{"formula": "Ag7Cu", "sg": "P4/mmm", "case": "+1% biaxial strain in the (110) plane", "xc": "mBEEF", "computed band gap Eg [eV]": 0.00}
{"formula": "Ge3C2", "sg": "I-4m2", "case": "at 4 GPa", "xc": "GFN1-xTB (tight binding)", "computed band gap Eg [eV]": 0.00}
{"formula": "BGaN2", "sg": "Aem2", "xc": "DFT-LDA", "computed band gap Eg [eV]": 2.64}
{"formula": "CdCu2S3SiTe", "sg": "Cm", "xc": "B3LYP", "computed band gap Eg [eV]": 2.08}
{"formula": "ZrAu4", "sg": "I4/m", "case": "+2% biaxial strain in the (001) plane, other dimensions held", "xc": "HSE06 hybrid DFT", "computed band gap Eg [eV]": 0.00}
{"formula": "Ni2TaZn", "sg": "P4/mmm", "xc": "DFT (PBEsol)", "computed band gap Eg [eV]": 0.00}
{"formula": "AgAsLi2S3Se", "sg": "Cm", "case": "-1.2% biaxial strain in the (100) plane", "xc": "r2SCAN meta-GGA", "computed band gap Eg [eV]": 1.55}
{"formula": "RaSnCl6", "sg": "R-3", "xc": "HSE06 hybrid DFT", "computed band gap Eg [eV]": 4.05}